DFT results

Q: What does hybrid DFT (HSE06) give for Nb on the Si site (NbSi) in beta-N4Si3 (charge -1, spin 1, about Cs symmetry, nucleus: N with 2 Si at 1.66 to 1.67 Å and 1 Nb at 2.02 Å, 2.02 Å from the atom with the most spin, mean of 2 alike)?
A: The isotropic ¹⁴N hyperfine coupling a is -2.06 MHz, the axial ¹⁴N hyperfine coupling b (A∥ = a + 2b) is 1.23 MHz, the quadrupole coupling eQVzz/h of ¹⁴N is 1.30 MHz, the field-gradient asymmetry η is 0.46, the net spin on the atom (in its Voronoi cell) is 0.089 electrons and the net s spin on the atom (in its PAW sphere) is -0.001 electrons.

Q: What does hybrid DFT (HSE06) give for Ga on Al's site next to Mg on Al's site in wurtzite AlN (P63mc) (charge 0, spin 1/2, about Cs symmetry, nucleus: N with 3 Al at 1.88 to 1.89 Å and 1 Ga at 1.95 Å, 2.99 Å from the atom with the most spin)?
A: The isotropic ¹⁴N hyperfine coupling a is 2.68 MHz, the axial ¹⁴N hyperfine coupling b (A∥ = a + 2b) is 3.59 MHz, the quadrupole coupling eQVzz/h of ¹⁴N is 1.41 MHz, the field-gradient asymmetry η is 0.03, the net spin on the atom (in its Voronoi cell) is 0.065 electrons and the net s spin on the atom (in its PAW sphere) is 0.002 electrons.

Task: estimate the hybrid DFT (HSE06) result for Ca on Ga's site next to Zn on Ga's site in wurtzite GaN (P63mc) (charge -1, spin 1/2, about Cs symmetry, nucleus: N with 3 Ga at 1.91 to 1.92 Å and 1 Zn at 2.00 Å, 3.11 Å from the atom with the most spin, mean of 2 alike).
Answer: isotropic ¹⁴N hyperfine coupling a 1.90 MHz, axial ¹⁴N hyperfine coupling b (A∥ = a + 2b) 1.43 MHz, quadrupole coupling eQVzz/h of ¹⁴N -0.78 MHz, field-gradient asymmetry η 0.20, net spin on the atom (in its Voronoi cell) 0.023 electrons and net s spin on the atom (in its PAW sphere) 0.001 electrons